Calculated properties

Calculations on AuIn in P4/nmm with PET-OMAD-S (machine-learned potential) yield an atomic volume of 20.5 Å³/atom.
With SevenNet-l3i5 (machine-learned potential), we obtain for open-framework elemental silicon (Si24) (+1.6% [010] uniaxial strain) (remark: without LO-TO splitting) an ω_max(Γ) of 429 cm^-1. When unstrained Si (diamond, Fd-3m) is measured, the highest zone-centre phonon is 15.56 THz (Raman spectroscopy).
Calculations on vanadium(IV) telluride (VTe2) in P-6m2 with rev-vdW-DF2+U+SOC yield a highest spin magnetic moment among all atomic sites of 1.387 Bohr magnetons and a maximum absolute local orbital moment of 0.035 Bohr magnetons.
Calculations on Ta2ZrWC2 in P3m1 with rSCAN yield an E_f of -0.57 eV per atom.
Calculations on SiNH6F in R3m with vdW-DF3-opt1 yield a lowest zone-centre optic mode frequency (negative when imaginary) of -246.5 cm^-1.
Calculations on ordered Ba0.5Sr0.25Ca0.25 in Cmmm with r2SCAN yield a computed band gap of 0.00 eV.
With PET-OMAD-S (machine-learned potential), we obtain for Hg6ZnS2Se5 in R3m an E_f of -0.25 eV per atom.
With r2SCAN, we obtain for beryllium selenide (BeSe) in P42/mnm (+2% [001] uniaxial strain) an atomic volume of 18.2 Å³/atom.